Crystal & Case & Functional & Distance between H and its nearest neighbor La in the +1 charge state [Å] & H displacement from the ideal lattice site, charge state +1 [Å] \\
\hline
C-type La$_2$O$_3$ & O-site H (H$_{O}$) & r2SCAN & 2.50 & 0.06 \\